Computed values

Sc segregated at the Σ9 (221)[11̄0] symmetric tilt grain boundary in fcc Cu (Γ = 1/0.77 atoms/nm²) was studied in DFT (PBEsol) (remark: the same calculation in r2SCAN missed its lab check), where its ΔE_seg for the most stable segregation site, bulk Cu substitutional reference (negative = attractive) equals -0.62 eV.